Formula & Symmetry & Functional & Result \\
\hline
La$_2$Zn$_6$Ga$_3$ & No. 189 & DFT (r2SCAN) & volume per atom 19.5 Å³/atom \\
Ba$_2$CaMg$_2$ & No. 11 & DFT (r2SCAN) & occupation n_5p per Ba atom 6.0; centroid of the occupied Ba 5p PDOS (E$_F$ = 0) -14.49 eV \\
ScTiB$_4$ & No. 71 & DFT (r2SCAN) & imaginary dielectric function ε$_2$ (interband only) at 3 eV 12; imaginary dielectric function ε$_2$ (interband only) at 5 eV 11 \\
Sc$_2$RuCu$_2$ & No. 139 & DFT (r2SCAN) & intraband plasma frequency 4.26 eV; r.m.s. Fermi speed 5.18 ×10⁵ m/s; ρλ 14.9 ×10⁻¹⁶ Ω m²; smallest principal plasma frequency 4.24 eV; maximum Drude plasma frequency 4.29 eV; resistivity–mean free path product along the best axis 14.8 ×10⁻¹⁶ Ω m² \\
vacancy-ordered double perovskite Cs2TcCl6 & Fm-3m & r2SCAN+rVV10 & molecular-field ordering temperature 10 K; asymptotic Curie temperature -31 K; bandwidth of the spin-wave dispersion 3.6 meV; maximum spin-wave velocity 2.8 km s⁻¹ \\
Ba$_4$Ag$_6$F$_{19}$ & No. 197 & DFT (r2SCAN) & avg. Bader charge (Ag) 1.17 e; avg. Bader charge (Ba) 1.75 e; avg. Bader charge (F) -0.74 e \\
MnPdRhSe4 & Cm & DFT (r2SCAN) & shear elastic modulus 27.9 GPa; E 73.4 GPa; lateral contraction ratio ν 0.32; D$_{calc}$ 6.90 g cm⁻³; inverse volume compressibility 64.3 GPa; universal elastic anisotropy index 0.36 \\
InTa$_2$Se$_4$ & No. 44 & r2SCAN+rVV10 & second-order elastic constant C$_{11}$ 140 GPa; second-order elastic constant C$_{12}$ 14.9 GPa; second-order elastic constant C$_{13}$ 38.7 GPa; second-order elastic constant C$_{22}$ 69.1 GPa; second-order elastic constant C$_{23}$ 12.6 GPa; second-order elastic constant C$_{33}$ 137 GPa \\
Cr3Ni12Zn & P4/mmm & DFT (r2SCAN) & occupation n_3d per Cr atom 5.1; centroid of the occupied Cr 3d PDOS (E$_F$ = 0) -2.48 eV; occupation n_3d per Ni atom 8.8; centroid of the occupied Ni 3d PDOS (E$_F$ = 0) -2.12 eV; occupation n_3d per Zn atom 10; centroid of the occupied Zn 3d PDOS (E$_F$ = 0) -7.34 eV \\
α-yttrium trialuminide & - & DFT (r2SCAN) & λ at the reflectance dip 720 nm; reflectance R(λ$_{dip}$) 55 % \\
NaIrTl$_2$H$_6$ & No. 164 & r2SCAN with spin–orbit coupling & magnitude of the valence-band spin splitting 0.00 meV; valence-band spin-splitting constant 0.00 eV Å; SOC-induced conduction-band spin splitting 0.00 meV; spin-splitting strength α in the conduction band 0.00 eV Å \\
LaNiZn$_{11}$ & No. 12 & DFT (r2SCAN) & real part ε$_1$ of the complex permittivity for 633 nm light -5.3; imaginary part of the dielectric function at 633 nm 30 \\
BiMg$_2$HfO$_6$ & No. 146 & DFT (r2SCAN) & m$_e$* (∥ ab) 0.66 m_0; c-axis electron effective mass 0.93 m_0 \\
KLiFeBr$_4$ & No. 82 & r2SCAN+U+rVV10 & mean atoms-in-molecules (AIM) basin volume for K 22.4 Å^3; mean atoms-in-molecules (AIM) basin volume for Li 3.8 Å^3; mean atoms-in-molecules (AIM) basin volume for Fe 15.2 Å^3; mean atoms-in-molecules (AIM) basin volume for Br 42.9 Å^3 \\
Ti$_4$CuInN$_2$ & No. 187 & DFT (r2SCAN) & imaginary dielectric function ε$_2$ (interband only) at 3 eV 14; imaginary dielectric function ε$_2$ (interband only) at 5 eV 11 \\
Y$_4$GaSn & No. 15 & DFT (r2SCAN) & volume dependence of the magnetic moment, ∂ln m/∂ln V -0.16; inverse volume compressibility 45.1 GPa \\